Simulation summary

At the transition-state theory on r2SCAN+rVV10 (no better than guessing on published processes) level, the initial uptake of (cyclopentadienyl)tris(dimethylamido)hafnium after the inhibitor 2,2,6,6-tetramethyl-3,5-heptanedione (enol) (100 Pa; a full layer wherever it stays) on bare Cu(111) versus amorphous HfO2 with 6.7 OH per nm² (precursor at 10 Pa) (remark: this method missed its lab check on sticking probabilities; first steps on ideal surfaces, not a film's selectivity; one patch of a glass that a learned potential made; this approach missed its lab check on selectivity; uptake on Cu(111) is rough) shows a lg of the substrate-to-substrate uptake rate ratio, Cu(111) divided by HfO2, T = 150 °C of 47.2.